Computed values

a single Ta adatom on Pd(100) by GGA-PBEsol (remark: the adatom is metastable, as it's lower once it enters or rearranges the surface) → d(ad–Pd), shortest, most stable site 2.37 Å, adatom height at the lowest-energy site, relative to the outermost atom of the clean surface 1.00 Å, Bader charge at the preferred adsorption site 1.28 e, magnitude of the adatom's Hirshfeld magnetic moment (spin only) at the lowest-energy site 0.00 μ_B